DFT results

compound; theory; remark; migration barrier of the interstitial B (along [1-100]) [eV]; migration barrier of the interstitial B (along [11-2-2]) [eV]
B diffusion along the (11-23)[1-100] symmetric tilt grain boundary in hcp Ru; RPBE; the same calculation in r2SCAN missed its lab check; 1.21; 1.49